{"compound": "amorphous SiO2 surface at a coverage of 4.1 F atoms per nm²", "system": "C atom (bonded to 3 H and C; one of 3 alike) of intact adsorbed (3-aminopropyl)triethoxysilane, adsorbate coverage of 0.69 per nm²", "method": "r²SCAN ΔSCF on r²SCAN+rVV10 geometries", "remark": "not checked against measurements; one small patch, and a learned potential made the glass; the surface is metastable, as it has a lower form", "core-level C 1s binding-energy shift (relative to C bonded to 3 H and C in gaseous APTES) [eV]": 0.63, "initial-state part of the C 1s shift (relative to C bonded to 3 H and C in gaseous APTES) [eV]": 1.05, "final-state (screening) part of the C 1s shift (relative to C bonded to 3 H and C in gaseous APTES) [eV]": -0.42}